r²SCAN gives orthorhombic UON in Pnma a V/N of 12.1 Å³/atom. spin-polarised G₀W₀@HSE06 predicts that AgNiF3 in R-3c (start: HSE06) has a separation between the conduction band edge and the lowest unoccupied d level in G₀W₀ starting from HSE06 of 2.84 eV. r²SCAN gives triclinic K₃N₂O₂(N₃) in P1̄ a net magnetization of 0.00 Bohr magnetons per atom. r²SCAN gives monoclinic NaNiCo₂O₆ in C2/m a mass density of 4.38 g/cm³, a crystal binding energy relative to isolated atoms of 4.54 eV per atom and a density of states at the Fermi level of 0.06 per eV per atom. r²SCAN predicts that orthorhombic Tl₂SiP₂ in Ibam has a V/N of 25.6 Å³/atom. r2SCAN+rVV10 gives monoclinic Pd₂S₃Br in C2/m a net magnetization of 0.00 Bohr magnetons per atom. r²SCAN predicts that tetragonal SrAc₂Sc₂O₇ in I4mm has a formation energy per atom of -3.65 eV per atom. r2SCAN+rVV10 predicts that monoclinic Pb₄SiO₄Br₄ in P2₁/c has a formation energy per atom of -1.64 eV per atom. r²SCAN gives monoclinic Co₃InSe₄ in C2 a V/N of 22.8 Å³/atom. r2SCAN+rVV10 gives cubic Ca₂C in Fm3̄m a mass density of 2.52 g/cm³, an energy above the convex hull of competing phases of 371 meV/atom and a crystal binding energy relative to isolated atoms of 3.84 eV per atom. r2SCAN+rVV10 predicts that orthorhombic RbCuF₄ in Cmcm has a maximum local magnetic moment of 1.09 μB, a μ0M of 0.00 T and an E(lowest non-FM order) − E(FM) of -187 meV per magnetic atom. r²SCAN predicts that trigonal Na₅Y₂Te₄Cl₃ in P3m1 has a V/N of 28.2 Å³/atom.